Computed values

ordered Si0.5Ge0.5 in Ama2
functional: GGA-PBEsol
lowest optical phonon at the zone centre (negative if imaginary): 64.42 cm⁻¹

ordered MoS1.5Te0.5 in P3m1, +0.75% uniaxial strain parallel to [0001]
functional: PET-OMat-S+D3(BJ) (machine-learned potential)
lowest optical phonon at the zone centre (negative if imaginary): 29.27 cm⁻¹

lead(II) selenide, two-dimensional crystal, -2% in-plane biaxial strain
functional: DFT-LDA
lowest optical phonon at the zone centre (negative if imaginary): 40.65 cm⁻¹

Ba2TiPbO6 in Fm-3m
functional: MACE-MPA-0 (machine-learned potential)
lowest optical phonon at the zone centre (negative if imaginary): 47.33 cm⁻¹

magnesium orthosilicate in P-3m1
functional: rigid-ion Morse (force field)
lowest optical phonon at the zone centre (negative if imaginary): 110.6 cm⁻¹

WSSe in P-6m2, -1.6% biaxial strain in the (0001) plane
functional: PET-MAD-S 1.6+D3(BJ) (machine-learned potential)
lowest optical phonon at the zone centre (negative if imaginary): 14.68 cm⁻¹

BaC2 in I4/mmm, on the lattice of SrC2
functional: rSCAN
lowest optical phonon at the zone centre (negative if imaginary): 143.2 cm⁻¹

Hf2SnBaO6 in Pmm2
functional: GGA-PBEsol
lowest optical phonon at the zone centre (negative if imaginary): 31.43 cm⁻¹
mean electronic relative permittivity: 5.301
long-wavelength refractive index (mean over directions): 2.302

GeSi2 in P3m1
functional: GGA-PBEsol
lowest optical phonon at the zone centre (negative if imaginary): 70.85 cm⁻¹

SnMg2GeO6 in R3, 4 GPa
functional: GGA-PBEsol
lowest optical phonon at the zone centre (negative if imaginary): 173.0 cm⁻¹

TaNbIr2 in P4/mmm, -1.6% biaxial strain in the (001) plane
functional: MACE-MPA-0 (machine-learned potential)
lowest optical phonon at the zone centre (negative if imaginary): 79.13 cm⁻¹

HfSiC2 in P63mc
functional: r²SCAN
lowest optical phonon at the zone centre (negative if imaginary): 50.98 cm⁻¹
mean electronic relative permittivity: 10.85
long-wavelength refractive index (mean over directions): 3.293